Simulation summary

Compound, Symmetry, Case, Functional, Remark, Result
amorphous InGaZnO4 quenched at 270 K/ps, -, "O atom (bonded to 2 In, 1 Ga and 1 Zn; 3.54 Å from the defect) at an O vacancy (charge 0; the missing O was bonded to 2 In and 1 Ga; nearest metals In at 1.7 Å, In at 1.8 Å, Ga at 2.4 Å, Ga at 3.5 Å and In at 3.7 Å)", r2SCAN, such values missed their lab check; a learned potential made the glass; includes a lasting rearrangement of the glass, ¹⁷O QCC (C_Q) 2.55 MHz; η (EFG) 0.36
gas-phase dissociative electron attachment e⁻ + CuCp(PMe3) → CuCp⁻ + PMe3, -, -, PBE0-D3(BJ)//ωB97X-D3(BJ), not checked against measurements; a structure keeps a stray imaginary mode, thermodynamic threshold energy at 0 K 1.43 eV
Gd_Zr at the 180° domain wall on (010) in polar orthorhombic ZrO2 (space group Pca2_1), -, "with the tetragonal pattern kept and the polar layers in register, charge -1, defect at (0, 0, 0) of the non-polar parent's cell, one defect per 54 Å² of wall", r2SCAN on r2SCAN+rVV10 geometries, "not checked against measurements; the wall slides freely from some places; uncorrected for its images' field, which can attract the wall", defect–domain-wall binding energy (positive = attractive) 0.161 eV
Pb3Y, "Pm-3m, cubic", r2SCAN structure, r2SCAN + SOC, -, mean Fermi velocity vF 7.23 ×10⁵ m/s
an O vacancy near the interface of amorphous Al2O3 on β-Ga2O3(-201), -, "2.6 Å into the amorphous Al2O3 from interface 2, at a site bonded to 3 Al, Fermi level at the VBM of β-Ga2O3, against O2 molecules", HSE06, one site in one model; not checked against measurements, defect formation energy E_f for q = +1 2.94 eV; defect formation energy E_f for q = 0 6.38 eV
dissociation of adsorbed HN(CH3)2 into adsorbed CH3NHCH2 and H on Ru(10-11), -, -, optB88-vdW//rev-vdW-DF2, not checked against measurements, "reaction energy E_rxn, non-interacting separate adsorbates -0.31 eV"
Ag6/Cu(111), -, "lowest form found, unreacted with the surface", RPBE, "the same calculation in r2SCAN+rVV10 missed its lab check; a larger cell may hold a lower, longer shape", "energy gain per atom on clustering of isolated adatoms (positive if clustering is favourable) 0.07 eV; reaction energy for cluster(N) → cluster(N−1) + isolated adatom, all adsorbed 0.16 eV; E_form per atom (vs. bulk metal) 0.10 eV; mean adsorption energy per atom relative to free atoms (positive = exothermic) 1.92 eV; reaction energy for dissociation into adsorbed fragments of 4 and 2 atoms 0.29 eV; reaction energy for dissociation into adsorbed fragments of 3 and 3 atoms 0.42 eV"
gas-phase abstraction Ir(acac)(CO)2 + NH2 → Ir(CH3C(O)CHC(CH2)O)(CO)2 + NH3, -, acac: acetylacetonate, ωB97M-V//ωB97X-D3(BJ), this method missed its lab check on transition metals' reaction enthalpies, enthalpy of reaction at 298 K -52.1 kJ mol⁻¹; Gibbs free energy of the products relative to the reactants at 100 °C and 1 bar -52.3 kJ mol⁻¹; Gibbs free energy of the products relative to the reactants at 200 °C and 1 bar -52.7 kJ mol⁻¹; Gibbs free energy of the products relative to the reactants at 300 °C and 1 bar -53.2 kJ mol⁻¹; Gibbs free energy of the products relative to the reactants at 400 °C and 1 bar -53.7 kJ mol⁻¹
m-ZrO2(-111) hydroxylated with 4.5 bridging OH nm⁻², -, "reaction O-H* + Ru(EtCp)2 → O-Ru(EtCp)* + EtCpH (Ru(EtCp)2 = bis(ethylcyclopentadienyl)ruthenium) at a full inhibitor layer of trimethoxy(propyl)silane (bound by Si(nPr)(OMe)3 + H* → SiC5H13O2* + CH4O; 2.3 per nm²), 1.33 nm² cell, gas at 10 Pa", transition-state theory on ωB97M-V//r2SCAN+rVV10, "not checked against measurements; from a constrained structure, not a true saddle; with estimated vibrations", "Arrhenius activation energy Ea with the adsorbed state as initial state, T = 250 °C 4.60 eV; log10[k(250 °C)/s⁻¹] for the adsorbed precursor state reacting -31.9; base-10 logarithm of the reactive sticking coefficient, 250 °C -43.7"
isolated neutral Sn–Ta atom pair, -, lowest electronic state found, scalar-relativistic r2SCAN, -, energy of the next electron configuration found above the lowest at 0.4 Å separation 0.18 eV; energy of the next electron configuration found above the lowest at 0.6 Å separation 0.05 eV; energy of the next electron configuration found above the lowest at 0.7 Å separation 0.84 eV; energy of the next electron configuration found above the lowest at 0.8 Å separation 0.89 eV; energy of the next electron configuration found above the lowest at 0.9 Å separation 0.37 eV; energy of the next electron configuration found above the lowest at 1 Å separation 0.12 eV
amorphous Al2O3 with a surface F density of 7.2 nm⁻², -, "MoOCl4 adsorbed, 1.11 nm² cell, gas at 10 Pa", transition-state theory on optB88-vdW//r2SCAN+rVV10, not checked against measurements; includes a rearrangement of the surface; one patch of a glass that a learned potential made; the slab has a lower form, "log10 of the equilibrium fractional coverage by the intact molecule at 250 °C, ignoring reactions -1.8"
CH3NC(CH3)NCH2 surface species on a RuAl(100) slab with aluminum termination, -, -, r2SCAN+rVV10//rev-vdW-DF2, the same calculation in rev-vdW-DF2 missed its lab check on binding energies, harmonic free energy of adsorption at 10 Pa and 200 °C -1.91 eV; harmonic free energy of adsorption at 10 Pa and 300 °C -1.60 eV; harmonic free energy of adsorption at 10 Pa and 400 °C -1.29 eV
Mo(CH3)Cl/Mo(321), -, -, rev-vdW-DF2, this method missed its lab check, "formation energy (reference phases: Mo(s), CH4(g), HCl(g), H2(g)) -1.80 eV"
WOF2 adsorbed on Si-terminated tetragonal WSi2(112), -, -, r2SCAN+rVV10//rev-vdW-DF2, "the same calculation in rev-vdW-DF2 missed its lab check on binding energies; some starts fell apart, so it may be short-lived", harmonic free energy of adsorption at 10 Pa and 200 °C -2.46 eV; harmonic free energy of adsorption at 10 Pa and 300 °C -2.17 eV; harmonic free energy of adsorption at 10 Pa and 400 °C -1.89 eV
wurtzite AlN with B on 16.7% of the cation sites and Gd on 16.7% of the cation sites, -, "stress-free, one quasi-random Al32B8Gd8N48 cell, single domain", HSE06, not checked against measurements, elastic stiffness C11 248 GPa; elastic stiffness C12 105 GPa; elastic stiffness C13 114 GPa; elastic stiffness C33 281 GPa; elastic stiffness C44 95 GPa
parallel bilayer of H-MoTe2 in AbA AbA stacking, -, "at -2% biaxial strain, sites lettered from the bottom, anions in capitals", rev-vdW-DF2, not checked against measurements; sensitive to the choice of valence shells, energy relative to AbA BcB stacking 83.95 meV per unit cell; vertical distance between the nearest atomic planes of adjacent layers 4.170 Å
HfO2, "P21/c, monoclinic", "baddeleyite structure, axes a < b < c, β = 100°, in uniaxial strain normal to (001), lateral lattice held", RPBE, -, σ_true at 1.2% tensile strain 3.35 GPa; σ_true at 3% tensile strain 7.74 GPa; σ_true at 4.5% tensile strain 10.3 GPa; σ_true at 5.2% tensile strain 11.1 GPa; σ_true at 5.6% tensile strain 11.3 GPa; σ_true at 6% tensile strain 11.1 GPa
"Si(100)-(2×1), with one F on each dimer atom", -, "one impact of a neutral 15 eV Ar atom, incident along the normal, aimed at a point 0.1 Å from the highest atom, which is F, on a line that passes 0.11 Å from F 1.5 Å above the top and 0.60 Å from Si at the top, slab at 0 K, depths below the host's highest atom, negative above it", r2SCAN molecular dynamics, "the total energy wasn't well conserved; one trajectory, not a mean", projectile's kinetic energy 111.6 fs into the simulation 0.13 eV; projectile's kinetic energy 153.6 fs into the simulation 0.10 eV; projectile's kinetic energy 237.6 fs into the simulation 0.00 eV; projectile's kinetic energy 279.6 fs into the simulation 0.14 eV; projectile's kinetic energy 321.6 fs into the simulation 0.49 eV; projectile's kinetic energy 399.6 fs into the simulation 0.50 eV
reaction Ir(cyclo[CCH2CH2CHCHCH2CH2CH])(MeCp)* → Ir(MeCp)* + cyclo[CCH2CH2CHCHCH2CH2CH]* on Ir(111) precovered with 5.0 O per nm², -, 1.61 nm² cell, r2SCAN+rVV10//rev-vdW-DF2, "the same calculation in rev-vdW-DF2 missed its lab check on clean surfaces' barriers; only an estimate, as no saddle converged; the clean surface's cell may differ in width; the clean surface's value is doubtful", "transition-state destabilisation relative to the clean surface, both energies referenced to the gas (positive = less stable) 0.82 eV"
Si2Cl6* dissociation to 2 SiCl3* on the Si termination of Mo5Si3(110), -, -, r2SCAN+rVV10//rev-vdW-DF2, not checked against measurements, "reaction energy E_rxn, non-interacting separate adsorbates -1.78 eV"
ligand-exchange equilibrium [SbF2(OH)(H2O)2] + HF ⇌ [SbF3(H2O)2] + H2O in water, -, -, ωB97M-V/SMD//B3LYP-D4 with 12 explicit outer waters, "not checked against measurements, and ωB97M-V/SMD's mean absolute error on binding constants is 1.8 log units; a structure keeps a stray imaginary mode", "log10(Keq) at T = 25 °C 3.7; standard free energy of reaction (ΔG°_r, 25 °C) -21.0 kJ mol⁻¹"
product complex of the gas-phase ligand exchange Cu(acac)2 + AlCl3 → Cu(acac)Cl + Al(acac)Cl2, -, doublet; acac: acetylacetonate, r2SCAN-D4//ωB97X-D3(BJ), not checked against measurements, enthalpy relative to the separated reactants at 298 K -172.8 kJ mol⁻¹
otherwise clean Ge(001)-(2×1) surface, -, "reaction BH* → B* + H* (decomposition of an adsorbed fragment; the group's H moves to a surface Ge atom that is bonded to its site) bridging neighbouring atoms of two dimers in one row (Ge and Ge), 2.56 nm² cell", RPBE//r2SCAN+rVV10, r2SCAN+rVV10 missed its lab check on barriers; a higher saddle may lie on the way; other bonds change too; the surface rearranged as it relaxed, reaction barrier 1.89 eV; barrier for the reverse reaction 0.98 eV
non-crystalline SiO2 with 4.1 surface OH groups per square nanometer, -, "reaction [C4H7O2]* + Hf(NMe2)4 → NMe2* + [C4H7O2]Hf(NMe2)3 (Hf(NMe2)4 = tetrakis(dimethylamido)hafnium) at a full inhibitor layer of butanoic acid (bound by nPrCOOH + OH* → C4H7O2* + H2O; 3.4 per nm²), 1.45 nm² cell", r2SCAN+rVV10, not checked against measurements; one patch of a glass that a learned potential made; the separated products may be too high; the slab has a lower form, ΔE_rxn (separated reactants → separated products) -0.32 eV
the gas-phase dissociative electron attachment e⁻ + MoO2(NMe2) → MoO(NMe2)⁻ + O, -, -, B2GP-PLYP-D3(BJ)//ωB97X-D3(BJ), not checked against measurements; spin-contaminated, thermodynamic threshold energy at 0 K 6.16 eV
electron-attachment-induced N2 loss from gas-phase AgCl(N2) giving AgCl⁻, -, -, PBE0-D3(BJ)//ωB97X-D3(BJ), not checked against measurements, thermodynamic threshold energy at 0 K -1.01 eV
oxygen vacancy (V_O) close to the interface between amorphous HfO2 and amorphous InGaZn4O7, -, "0.8 Å into the amorphous HfO2 from interface 2, at a site bonded to 3 Hf", HSE06, one site in one model; the defect moves or rebonds away from this site, total spin moment in charge state +2 0.00 Bohr magnetons; closest Hf–Hf distance across the vacancy at charge +2 3.28 Å
antiparallel bilayer of ZrSe2 on GaSe with its upper layer shifted 5/12 of the cell's long diagonal from AbbA AcB stacking, -, "sites lettered from the bottom, anions in capitals, strained to a common lattice, AbbA BaC is at 1/3", r2SCAN+rVV10, not checked against measurements, ΔE vs. AbbA BaC stacking 5.16 meV per unit cell; vertical distance between the nearest atomic planes of adjacent layers 3.307 Å; ΔV (top vacuum − bottom vacuum) -50.2 mV
rutile TiO2 with 2 Ga for Ti and 1 O vacancy in 8 formula units, -, "lowest arrangement found, (001) film at -2% biaxial strain, space group Cm, the ideal rutile cell's axes a ≤ b", r2SCAN+rVV10, this method missed its lab check; functionals disagree on whether it's polar; r2SCAN+rVV10 missed a lab check of how strain shifts anatase's soft mode; undoped rutile TiO2 comes out much too soft, "soft-mode frequency along the a axis 33 cm-1; polar soft-mode frequency ωSM along b 33 cm-1; soft-mode frequency along the c axis 136 cm-1; a-axis soft-mode contribution normalized to the a-axis ionic dielectric constant 0.50; soft-mode fraction of the ionic dielectric tensor component ε_ion,bb 0.50; proportion of the ionic dielectric response along c arising from the soft phonon 0.21"
"reaction H2O2 + [Si(OH)(BH3)(SiH3)2]⁻ = H2O + [Si(OH)(BH3)(SiH3)(OSiH3)]⁻ (aqueous, as written)", -, "undissociated molecules at 1 mol/L in pure water, no explicit solvent", PBE0-D3(BJ)/SMD//B3LYP-D4, checked against only a few measurements, reaction Gibbs energy ΔrG at 25 °C -493.9 kJ mol⁻¹
SiClF3* → SiClF2* + F* on the Si/Ti-terminated C54-TiSi2(131) surface (lattice parameters a < b < c), -, -, RPBE//rev-vdW-DF2, DFT didn't follow the whole path, "ETS − EIS, with the adsorbed reactant as initial state 0.44 eV; transition-state energy referenced to the vapour-phase reactant 0.41 eV"
AlMo3, "Pm-3n, cubic", off-center N on the Mo site, r2SCAN, not checked against measurements, "relative formation energy of N (most stable site = 0) under extreme Mo-rich conditions, at which a native defect forms at no energy cost 1.93 eV; relative formation energy of N (most stable site = 0) under extreme Al-rich conditions, at which a native defect forms at no energy cost 1.24 eV; relative formation energy of N (most stable site = 0) at chemical potentials midway between the two limits 1.58 eV"